1. BaPdCuSi (R3m), (11-20) surface, 6.3 Å film: MS1 work function 2.70 eV
2. AuSn₂(001) surface (C2/c), 8.6 Å film: vdW-DF2 work function 4.70 eV
3. pyrite-type FeTe2 (Pa-3), (001) surface, 6.2 Å film: DFT (LDA) work function 4.80 eV
4. NbCu2 (P6/mmm), (10-11) surface, 10.5 Å film: WC work function 4.29 eV
5. Ba₂SrAg(112̄0) surface (R3m), 9.0 Å film: DFT-PBEsol work function 2.54 eV
6. Ti₂V₃Si₄(010) surface (P2₁/c), 12.8 Å film: DFT-HSE06 work function 3.74 eV
7. Ta₅Mo₄Pt(110) surface (P4/mmm), 9.1 Å film: DFT-r2SCAN work function 4.65 eV
8. tetragonal CeC₂(110) surface (I4/mmm), 13.1 Å film: DFT-PBEsol work function 2.72 eV [measured: CeC2 (I4/mmm): work function 2.49 eV]